* (110) zinc-blende Si$_{0.5}$Ge$_{0.5}$ surface, H-passivated thin film, t = 3.9 Å: PET-OMAD-S (machine-learned potential) surface energy referenced to the bulk and molecular H$_2$ 0.216 J/m2
* (001) tetragonal Ge surface in P4$_3$2$_1$2, No. 96, H-passivated thin film, t = 5.3 Å: DFT-PBE surface energy referenced to the bulk and molecular H$_2$ 0.458 J/m2
* (0001) rhombohedral ordered Sn$_{0.5}$Ge$_{0.5}$ surface in R-3m, No. 166, H-passivated thin film, t = 21.2 Å: DFT-PBEsol surface energy referenced to the bulk and molecular H$_2$ 0.425 J/m2
* (110) 3C-CSi surface in F-43m, No. 216, H-passivated thin film, t = 4.6 Å: PET-OMAD-S+D3(BJ) (machine-learned potential) surface energy referenced to the bulk and molecular H$_2$ 0.272 J/m2
* (11-20) hexagonal diamond Si surface, H-passivated thin film, t = 9.6 Å: DFT-PBE (remark: doubtful: it includes the strain energy of another functional's geometry) surface energy referenced to the bulk and molecular H$_2$ 0.157 J/m2
* (010) orthorhombic Ge$_3$Si$_2$Sn surface in Imm2, No. 44, H-passivated thin film, t = 12.1 Å: DFT (LDA) (remark: doubtful: it includes the strain energy of another functional's geometry) surface energy referenced to the bulk and molecular H$_2$ 0.099 J/m2
* (001) alpha-Sn surface, H-passivated thin film, t = 10.0 Å: PET-OMAD-S (machine-learned potential) surface energy referenced to the bulk and molecular H$_2$ 0.644 J/m2